Simulation summary

HfV2Al4 in I4/mmm was studied in r2SCAN meta-GGA, where its 5d-projected electron count per Hf site in the occupied bands equals 3.2, its centre of gravity of the occupied Hf 5d states with respect to the Fermi energy equals -2.09 eV, its 3d-projected electron count per V site in the occupied bands equals 4.0, its centre of gravity of the occupied V 3d states with respect to the Fermi energy equals -1.69 eV, its 3p-projected electron count per Al site in the occupied bands equals 2.4 and its centre of gravity of the occupied Al 3p states with respect to the Fermi energy equals -3.36 eV.
ZrNiAl5 in P4/mmm was studied in r2SCAN meta-GGA, where its 4d-projected electron count per Zr site in the occupied bands equals 3.5, its centre of gravity of the occupied Zr 4d states with respect to the Fermi energy equals -2.82 eV, its 3d-projected electron count per Ni site in the occupied bands equals 8.9, its centre of gravity of the occupied Ni 3d states with respect to the Fermi energy equals -3.07 eV, its 3p-projected electron count per Al site in the occupied bands equals 2.2 and its centre of gravity of the occupied Al 3p states with respect to the Fermi energy equals -4.05 eV.
Within r2SCAN meta-GGA, ZrNiPt2 in I4/mmm is found to have a 4d-projected electron count per Zr site in the occupied bands of 3.0, a centre of gravity of the occupied Zr 4d states with respect to the Fermi energy of -3.18 eV, a 3d-projected electron count per Ni site in the occupied bands of 8.9, a centre of gravity of the occupied Ni 3d states with respect to the Fermi energy of -1.32 eV, a 5d-projected electron count per Pt site in the occupied bands of 8.9 and a centre of gravity of the occupied Pt 5d states with respect to the Fermi energy of -3.65 eV.
Within r2SCAN+rVV10, Tl4HgCl6 in P4/mnc is found to have a 6s-projected electron count per Tl site in the occupied bands of 1.9, an occupied Tl 6s band center relative to the valence band maximum of -3.18 eV, a 6p-projected electron count per Tl site in the occupied bands of 0.8, a 5d-projected electron count per Hg site in the occupied bands of 9.9, an occupied Hg 5d band center relative to the valence band maximum of -6.02 eV and a 3p-projected electron count per Cl site in the occupied bands of 5.5.
Within r2SCAN meta-GGA, Mg2Ta2O7 in P-1 is found to have a 5d-projected electron count per Ta site in the occupied bands of 2.3, an occupied Ta 5d band center relative to the valence band maximum of -3.39 eV, a 2p-projected electron count per O site in the occupied bands of 5.1 and an occupied O 2p band center relative to the valence band maximum of -1.98 eV.
Within r2SCAN meta-GGA, Zr2Ni2AlSb in I-42d is found to have a 4d-projected electron count per Zr site in the occupied bands of 3.1, an occupied Zr 4d band center relative to the valence band maximum of -1.89 eV, a 3d-projected electron count per Ni site in the occupied bands of 8.8, an occupied Ni 3d band center relative to the valence band maximum of -1.96 eV, a 3p-projected electron count per Al site in the occupied bands of 2.5 and an occupied Al 3p band center relative to the valence band maximum of -1.67 eV.
RbNaSO4 in P21/m was studied in r2SCAN meta-GGA, where its 4p-projected electron count per Rb site in the occupied bands equals 6.0, its occupied Rb 4p band center relative to the valence band maximum equals -8.49 eV, its 3p-projected electron count per S site in the occupied bands equals 1.2, its occupied S 3p band center relative to the valence band maximum equals -5.76 eV, its 2p-projected electron count per O site in the occupied bands equals 5.0 and its occupied O 2p band center relative to the valence band maximum equals -2.52 eV.
Within r2SCAN meta-GGA, Ti2BiN in P63/mmc is found to have a 3d-projected electron count per Ti site in the occupied bands of 2.8, a centre of gravity of the occupied Ti 3d states with respect to the Fermi energy of -2.37 eV, a 6s-projected electron count per Bi site in the occupied bands of 1.7, a centre of gravity of the occupied Bi 6s states with respect to the Fermi energy of -11.81 eV, a 6p-projected electron count per Bi site in the occupied bands of 3.4 and a centre of gravity of the occupied Bi 6p states with respect to the Fermi energy of -3.65 eV.
RaCrN2 in Cmce was studied in r2SCAN meta-GGA, where its 3d-projected electron count per Cr site in the occupied bands equals 4.4, its centre of gravity of the occupied Cr 3d states with respect to the Fermi energy equals -3.58 eV, its 2p-projected electron count per N site in the occupied bands equals 4.2 and its centre of gravity of the occupied N 2p states with respect to the Fermi energy equals -4.20 eV.
Within r2SCAN+U+rVV10, KAgFeCl5 in C2/c is found to have a 3p-projected electron count per K site in the occupied bands of 6.0, an occupied K 3p band center relative to the valence band maximum of -12.93 eV, a 4d-projected electron count per Ag site in the occupied bands of 9.8, an occupied Ag 4d band center relative to the valence band maximum of -2.14 eV, a 3d-projected electron count per Fe site in the occupied bands of 5.8 and an occupied Fe 3d band center relative to the valence band maximum of -6.77 eV.
Na2Tl3OsO6 in C2/m was studied in r2SCAN meta-GGA, where its 2p-projected electron count per O site in the occupied bands equals 4.9 and its centre of gravity of the occupied O 2p states with respect to the Fermi energy equals -3.67 eV.
Within r2SCAN meta-GGA, SrMg7Al5 in Imm2 is found to have a 3p-projected electron count per Al site in the occupied bands of 3.0 and a centre of gravity of the occupied Al 3p states with respect to the Fermi energy of -3.05 eV.
Within r2SCAN+rVV10, Tl3HfSb3Se8 in R-3m is found to have a 6s-projected electron count per Tl site in the occupied bands of 1.9, an occupied Tl 6s band center relative to the valence band maximum of -4.84 eV, a 6p-projected electron count per Tl site in the occupied bands of 1.0, a 5d-projected electron count per Hf site in the occupied bands of 2.6, a 5s-projected electron count per Sb site in the occupied bands of 1.9 and an occupied Sb 5s band center relative to the valence band maximum of -8.28 eV.
CaIrGeSi2 in I4mm was studied in r2SCAN meta-GGA, where its 5d-projected electron count per Ir site in the occupied bands equals 8.2, its centre of gravity of the occupied Ir 5d states with respect to the Fermi energy equals -3.61 eV, its 4s-projected electron count per Ge site in the occupied bands equals 1.5, its centre of gravity of the occupied Ge 4s states with respect to the Fermi energy equals -8.77 eV, its 4p-projected electron count per Ge site in the occupied bands equals 3.1 and its centre of gravity of the occupied Ge 4p states with respect to the Fermi energy equals -3.51 eV.
Within r2SCAN meta-GGA, Au4ZnAl2 in Pbam is found to have a 5d-projected electron count per Au site in the occupied bands of 9.7, a centre of gravity of the occupied Au 5d states with respect to the Fermi energy of -5.28 eV, a 3d-projected electron count per Zn site in the occupied bands of 10, a centre of gravity of the occupied Zn 3d states with respect to the Fermi energy of -7.82 eV, a 3p-projected electron count per Al site in the occupied bands of 2.4 and a centre of gravity of the occupied Al 3p states with respect to the Fermi energy of -3.99 eV.
Within r2SCAN+rVV10, Rb3SnBr6 in R-3 is found to have a 4p-projected electron count per Rb site in the occupied bands of 6.0, an occupied Rb 4p band center relative to the valence band maximum of -10.42 eV, a 5s-projected electron count per Sn site in the occupied bands of 1.6, an occupied Sn 5s band center relative to the valence band maximum of -6.30 eV, a 5p-projected electron count per Sn site in the occupied bands of 1.7 and a 4p-projected electron count per Br site in the occupied bands of 5.5.